Task: estimate the PBEsol+D3(BJ) result for TlGa2Sb3 [I-4m2] (remark: doubtful: it includes the strain energy of another functional's geometry).
Answer: formation energy from the elements 0.1 eV/atom

Q: What does MACE-MPA-0 (machine-learned potential) give for ordered Ta0.5Nb0.5Mo [No. 35]?
A: The formation energy from the elements is -0.1 eV/atom.

Q: What does MACE-MPA-0 (machine-learned potential) give for Zn5HgTe6 [P3m1]?
A: The formation energy from the elements is -0.4 eV/atom.

Q: What does DFT-LDA give for TaTi2C3 [No. 71] (remark: doubtful: it includes the strain energy of another functional's geometry)?
A: The formation energy from the elements is -0.9 eV/atom.

Q: What does r2SCAN meta-GGA give for TiNb2TaC4 [P2/m]?
A: The formation energy from the elements is -0.8 eV/atom.

Q: What does GGA-PBE give for Sr2SbNbO6 [No. 25]?
A: The formation energy from the elements is -2.4 eV/atom.

Q: What does AM05 give for Mg2Zn3O5 [Cm] (remark: doubtful: it includes the strain energy of another functional's geometry)?
A: The formation energy from the elements is -1.9 eV/atom.

Task: estimate the revPBE result for PbGeSi14 [No. 111] (remark: doubtful: it includes the strain energy of another functional's geometry).
Answer: formation energy from the elements 0.1 eV/atom

Q: What does GGA-PBE give for InB3N4 [P-43m]?
A: The formation energy from the elements is -0.1 eV/atom.

Q: What does GGA-PBE give for PbGe2Si7 [No. 160]?
A: The formation energy from the elements is 0.2 eV/atom.

Q: What does PET-OMAD-S (machine-learned potential) give for TiNbGe4 [No. 22]?
A: The formation energy from the elements is -0.5 eV/atom.

Task: estimate the r2SCAN+D4 result for CaC2 [R-3m] (remark: doubtful: it includes the strain energy of another functional's geometry).
Answer: formation energy from the elements -0.1 eV/atom
Experimentally, CaC2 (C11, I4/mmm) has a formation enthalpy of -59.8 kJ/mol (298 K).

Q: What does MACE-MPA-0 (machine-learned potential) give for Y3TaO7 [No. 63]?
A: The formation energy from the elements is -3.6 eV/atom.

Q: What does GGA-PBEsol give for Cu2Mn2AsPb [No. 99]?
A: The formation energy from the elements is 0.2 eV/atom.

Q: What does r2SCAN meta-GGA give for ZnHgAsBr [No. 160]?
A: The formation energy from the elements is -0.4 eV/atom.

Task: estimate the GGA-PBE result for Co4Al3Fe [No. 123].
Answer: formation energy from the elements -0.4 eV/atom

Task: estimate the r2SCAN meta-GGA result for NaMnH3 [No. 221] (remark: not the ground state).
Answer: formation energy from the elements -0.1 eV/atom

Task: estimate the WC result for LiCaSb [No. 129].
Answer: formation energy from the elements -1.0 eV/atom

Task: estimate the r2SCAN meta-GGA result for InGa2Sb3 [No. 20] (remark: doubtful: it includes the strain energy of another functional's geometry).
Answer: formation energy from the elements -0.2 eV/atom

Q: What does PET-OMat-S (machine-learned potential) give for MnNi3Al2 [No. 123]?
A: The formation energy from the elements is -0.5 eV/atom.

Task: estimate the MACE-MPA-0 (machine-learned potential) result for Zn3SeTe2 [No. 164].
Answer: formation energy from the elements -0.3 eV/atom

Task: estimate the GGA-PBE result for RuNiTi2 [No. 123].
Answer: formation energy from the elements -0.5 eV/atom

Task: estimate the GGA-PBEsol result for YBi2Pb [P4/mmm].
Answer: formation energy from the elements -0.4 eV/atom

Task: estimate the GGA-PBEsol result for InGaTe2H2 [Pmm2].
Answer: formation energy from the elements 0.1 eV/atom

Q: What does GGA-PBEsol give for Ga2BiSe4 [No. 126]?
A: The formation energy from the elements is -0.5 eV/atom.

Task: estimate the PBEsol+D3(BJ) result for Ag2ZnSiSe4 [P-3m1] (remark: doubtful: it includes the strain energy of another functional's geometry).
Answer: formation energy from the elements 0.0 eV/atom

Q: What does GGA-PBEsol give for La2Ag4CdGa [No. 166] (remark: doubtful: it includes the strain energy of another functional's geometry)?
A: The formation energy from the elements is -0.3 eV/atom.

Task: estimate the GGA-PBEsol result for Rb2PdAgF6 [No. 225].
Answer: formation energy from the elements -1.9 eV/atom

Q: What does DFT-LDA give for In2CN [No. 123]?
A: The formation energy from the elements is 0.8 eV/atom.

Task: estimate the r2SCAN+rVV10 result for MgAg2Al [No. 225] (remark: doubtful: it includes the strain energy of another functional's geometry).
Answer: formation energy from the elements -0.2 eV/atom

Task: estimate the optB88-vdW result for ZrMoCN [No. 160] (remark: doubtful: it includes the strain energy of another functional's geometry).
Answer: formation energy from the elements -1.0 eV/atom

Q: What does r2SCAN meta-GGA give for ordered Ni2Ge0.5Si0.5 [No. 187]?
A: The formation energy from the elements is -0.4 eV/atom.